First-principles data

[DFT-PBEsol] scandium indium sulfide (Sc2In2S) (R-3m, No. 166), ε_[11-20] = -0.5%, uniaxial: volume per atom = 21.8 A^3/atom
[DFT-HSE06] TiCrNiAl intermetallic (F-43m, No. 216): magnetic moment per atom = 1.25 μB/atom
[DFT-PBEsol] rubidium nickel hydride (RbNiH) (Cmcm, No. 63): density of electronic states g(E) within roughly 0.2 eV on either side of the Fermi level = 0.365 states/eV per atom, near-E_F spin polarization = -33.44 %, Hill-averaged shear modulus G_H = 9.07 GPa, Hill Young's modulus E_H = 23.87 GPa, maximum local spin moment = 0.134 μ_B, Poisson's ratio (Voigt–Reuss–Hill average) = 0.316
[AM05] Ba2 Br1 H3 (P-3m1, No. 164), +4.5% shear deformation between [11-20] and [1-100]: total (electronic + ionic) dielectric constant = 11.9
[rev-vdW-DF2] RbKAuSb (P21/m): formation energy from the elements = -0.50 eV per atom
[DFT-r2SCAN] lead tin sulfide (Pb3SnS4) (P4/mmm, No. 123): mass density = 6.890 g/cm³, average nearest-neighbor distance = 2.941 Å, lattice parameter a = 4.198 Å, lattice parameter c = 11.88 Å, mean S-site bond distance (CN = 6) = 2.969 Å
[optB88-vdW] S3 Se3 Sn2 Ti1 (P3m1, No. 156): formation energy from the elements = -0.68 eV per atom
[DFT (LDA)] zirconium nickel silicide (ZrNiSi) (P6_3mc, No. 186): formation energy from the elements = -0.93 eV per atom
[DFT-PBEsol] NaGaTe2 (P-4m2) (remark: without LO-TO splitting): top zone-centre optical mode = 231 cm^-1
[DFT-HSE06] La2CdCu intermetallic (Amm2, No. 38): calculated band gap = 0.00 eV
[DFT-PBEsol] NbRuRhAl intermetallic (P4mm, No. 99): lowest optical phonon frequency at Γ (imaginary shown as negative) = 134.4 cm^-1
[DFT-r2SCAN] antiperovskite Co3MgC (Pm-3m) (remark: doubtful: the cell isn't fully relaxed): lowest optical phonon frequency at Γ (imaginary shown as negative) = 152.6 cm^-1